Within r2SCAN+rVV10, Ba6Au2TlI3 (C2/m) is found to have a Fermi-level density of states g(E_F) in the presence of SOC of 0.47 per eV per atom.

Within r2SCAN, Ag3TeS (P-1) is found to have a Fermi-level density of states g(E_F) in the presence of SOC of 0.26 per eV per atom.

Within r2SCAN+rVV10, K2UZr2S6 (C2/m) is found to have a Fermi-level density of states g(E_F) in the presence of SOC of 0.38 per eV per atom.

AuSi (C2/m) was studied in r2SCAN, where its Fermi-level density of states g(E_F) in the presence of SOC equals 0.15 per eV per atom.

YAuIn (P63/mmc) was studied in r2SCAN, where its Fermi-level density of states g(E_F) in the presence of SOC equals 0.45 per eV per atom.

Pt2AuZn6 (Immm) was studied in r2SCAN, where its Fermi-level density of states g(E_F) in the presence of SOC equals 0.28 per eV per atom.

Ca6Zn5Sn (Immm) was studied in r2SCAN, where its Fermi-level density of states g(E_F) in the presence of SOC equals 0.51 per eV per atom.

Within r2SCAN, Hf2RhPt5 (Pbam) is found to have a Fermi-level density of states g(E_F) in the presence of SOC of 0.46 per eV per atom and a cohesive energy E_c including the spin-orbit interaction of 6.48 eV per atom.

La3BiCu2O8 (P4mm) was studied in r2SCAN, where its Fermi-level density of states g(E_F) in the presence of SOC equals 0.05 per eV per atom.

Within r2SCAN, AgAu7Sn2Sb2 (I4/mmm) is found to have a Fermi-level density of states g(E_F) in the presence of SOC of 0.37 per eV per atom.

Zr3TiSb2As2 (P3m1) was studied in r2SCAN, where its Fermi-level density of states g(E_F) in the presence of SOC equals 0.31 per eV per atom.

Sc4AgAuGa2 (R-3m) was studied in r2SCAN, where its Fermi-level density of states g(E_F) in the presence of SOC equals 0.54 per eV per atom.